{"compound": "MnFeOs3", "space_group": "Cmcm", "method": "r2SCAN", "B0 [GPa]": 266}
{"compound": "ZrTe2O8", "space_group": "#12", "method": "r2SCAN", "B0 [GPa]": 120}
{"compound": "Cs2O", "space_group": "#227", "method": "r2SCAN+rVV10", "B0 [GPa]": 14}
{"compound": "CdTa2O6", "space_group": "#136", "method": "r2SCAN", "B0 [GPa]": 204}
{"compound": "Rb2BeO2", "space_group": "P21/c", "method": "r2SCAN", "B0 [GPa]": 40}
{"compound": "Zn2InGaAs2Te2", "space_group": "#6", "method": "r2SCAN+rVV10", "B0 [GPa]": 58}
{"compound": "Hf29TiO32N18", "space_group": "Cm", "method": "r2SCAN", "B0 [GPa]": 199}
{"compound": "Mg3GaN", "space_group": "#221", "method": "r2SCAN", "B0 [GPa]": 81}
{"compound": "Zr4Ta4C7", "space_group": "#139", "method": "r2SCAN", "B0 [GPa]": 258}
{"compound": "Zr3Pb2C2", "space_group": "#164", "method": "r2SCAN", "B0 [GPa]": 91}
{"compound": "ScWC2", "space_group": "Pnma", "method": "r2SCAN", "B0 [GPa]": 229}
{"compound": "K4PbI6", "space_group": "#167", "method": "r2SCAN+rVV10", "B0 [GPa]": 14}
{"compound": "MnSiAs2O6", "space_group": "#2", "method": "r2SCAN+U", "B0 [GPa]": 29}
{"compound": "CuMgScS3", "space_group": "#160", "method": "r2SCAN", "B0 [GPa]": 82}
{"compound": "Ti8GeSi7", "space_group": "Pm", "method": "r2SCAN", "B0 [GPa]": 152}
{"compound": "Ti19Ge2S36", "space_group": "#164", "method": "r2SCAN", "B0 [GPa]": 39}